Computed values

Formula & System & Functional & Remark & Infrared intensity I$_⊥$ (per cell, field perpendicular to the surface plane) [km/mol] \\
\hline
(101) surface of α-cristobalite SiO$_2$ with 4.9 Q³ silanols/nm² & band of the bend of OH bonded to Hf and Si (one mode per cell) at the reacting site after the step Ga-O-H* + HfCl4 → Ga-O-HfCl3* + HCl (earlier: GaMe3 binds at O-H and loses Me as CH4, then H2O replaces the grafted group's Me with OH, releasing CH4 (twice)), 1.6 nm² cell & r2SCAN+rVV10 & not checked against measurements; the product may have lower forms & 34 \\